SiHOC(CH3)(CHC(CH3)(O)) adsorption on Ni/Si-terminated NiSi(111)
functional: rev-vdW-DF2
minimum bond length from adsorbed-species oxygen to surface silicon: 1.69 Å
minimum bond length from adsorbed-species carbon to surface silicon: 2.04 Å
shortest adsorbate-surface Si-Si bond length: 2.39 Å
longest carbon-carbon bond length in the adsorbate: 1.54 Å
longest C-O bond length in the adsorbate: 1.45 Å
r(O–Si) within the adsorbate: 1.66 Å